Calculated properties

At the EAM (force field) level, intermetallic Co$_{2}$Ni$_{3}$Pt$_{5}$Cu$_{6}$ in P1 (P1 configuration, 47% heteroatomic pairs) shows an energy relative to the P1 ordering with 59% unlike pairs of 27.48 meV atom⁻¹.